First-principles data

| Crystal | Theory | Remark | Rate per path of the adatom exchange mechanism with a surface-layer atom at 25 °C [s⁻¹] | Rate per path of the adatom exchange mechanism with a surface-layer atom at 100 °C [s⁻¹] | Rate per path of the adatom exchange mechanism with a surface-layer atom at 250 °C [s⁻¹] | Rate per path of the adatom exchange mechanism with a surface-layer atom at 400 °C [s⁻¹] |
|---|---|---|---|---|---|---|
| a single Co adatom on one layer of pseudomorphic Co on Cu(100) | transition-state theory on PBEsol | not checked against measurements; the added element's arrangement is assumed; the prefactor is assumed, and may be tenfold off | 28000 | 1.2e+06 | 8.3e+07 | 8.8e+08 |
| single Ru atom adsorbed on Mo(100) | transition-state theory on PBEsol | the same calculation in r2SCAN+rVV10 missed its lab check on barriers; a lower route may have been missed; a lower site may have been missed; the prefactor is assumed, and may be tenfold off | 7.7e-07 | 0.0038 | 63 | 14000 |
| isolated Cu adatom on Ta(110) with 25% Zn in the top layer | transition-state theory on PBEsol with r²SCAN+rVV10's prefactor | not checked against measurements; the added element's arrangement is assumed; the prefactor is assumed, and may be tenfold off | 0.022 | 15 | 26000 | 1.6e+06 |
| a single Mo adatom on Co(0001) with Bi in a quarter of its top layer | transition-state theory on r²SCAN+rVV10 with RPBE's prefactor | not checked against measurements; the adatom is metastable, as it's lower once it enters or rearranges the surface; the added element's arrangement is assumed; the prefactor is assumed, and may be tenfold off | 74000 | 2.4e+06 | 1.2e+08 | 1.1e+09 |